Within r2SCAN+rVV10, Sc2SnO5 (P21/c) (no spin) is found to have a mass per unit volume of 5.04 g/cc and an E_coh of 6.37 eV atom⁻¹.

manganese metal (I4̄3m, cubic) was studied in r²SCAN, where its mass per unit volume equals 6.38 g/cc, its energy above the convex hull of competing phases equals 119 meV/atom, its E_coh equals 3.11 eV atom⁻¹ and its N(E_F) equals 0.92 per eV per atom. Experimentally, it has a density of 7.44 g/cm³ (cubic (complex), 295 K) and a cohesive energy of 282 kJ/mol.

Cu2CoScO5 (P63mc) was studied in r2SCAN+U, where its mass per unit volume equals 5.15 g/cc, its energy above the convex hull of competing phases equals 163 meV/atom and its N(E_F) equals 0.24 per eV per atom.

Within r²SCAN, Cs₂KMgInSn₃ (P2₁2₁2₁, orthorhombic) is found to have a mass per unit volume of 3.64 g/cc, an energy above the convex hull of competing phases of 58 meV/atom and an E_coh of 2.30 eV atom⁻¹.

Within r²SCAN, InW₂N₅ (P4₂/mnm, tetragonal) is found to have a mass per unit volume of 7.80 g/cc, an energy above the convex hull of competing phases of 381 meV/atom and an E_coh of 5.28 eV atom⁻¹.

Ti₉Sn₂Si₂C₆ (R3̄m, rhombohedral) was studied in r²SCAN, where its mass per unit volume equals 5.17 g/cc, its energy above the convex hull of competing phases equals 55 meV/atom, its E_coh equals 6.27 eV atom⁻¹ and its N(E_F) equals 0.41 per eV per atom.

Ca2Ga(CN2)2N (P3) was studied in r²SCAN, where its mass per unit volume equals 2.90 g/cc, its energy above the convex hull of competing phases equals 145 meV/atom and its E_coh equals 5.42 eV atom⁻¹.

Within r2SCAN+rVV10, MgGeBi₂ (I4̄2d, tetragonal) is found to have a mass per unit volume of 6.31 g/cc, an energy above the convex hull of competing phases of 197 meV/atom, an E_coh of 2.68 eV atom⁻¹ and a N(E_F) of 0.00 per eV per atom.